We ran PBEsol on KBeSb (space group P-6m2) and found that its elastic stiffness coefficient c13 is 6.02 GPa, its elastic stiffness coefficient c33 is 47.13 GPa, its elastic stiffness coefficient c44 is 13.41 GPa, its isotropic Poisson ratio (VRH) is 0.209, its polycrystalline longitudinal sound velocity is 4.331 km/s and its transverse elastic wave velocity in the polycrystal is 2.626 km/s.